Simulation summary

Si dangling bond (backed by three Si) near the interface of SiO2 on Si(001) under 1.5% biaxial compression, depth in Si = 0.9 Å, relative to interface 2 | HSE06 (remark: one site in one model; one charge is only metastable; this method failed its lab check) | vertical charge transition level above the Si VBM (charge +1 → 0): 0.02 eV | lattice relaxation energy following the vertical +1 → 0 transition: 0.25 eV | configuration coordinate displacement ΔQ for the +1/0 transition: 2.3 amu^½ Å